Computed values

B8 magnesium telluride, Y replacing Mg ($\mathrm{Y_{Mg}}$), 1 in every 18 substituted / revM11 (remark: doubtful) / total magnetization of the cell: 1 μB / maximum spin magnetic moment on a single atom: 0.027 μB
LiFePO4 (Cmcm), Cu substituting for Fe, 1 in 4 / r2SCAN / total magnetization of the cell: 13 μB / maximum spin magnetic moment on a single atom: 3.673 μB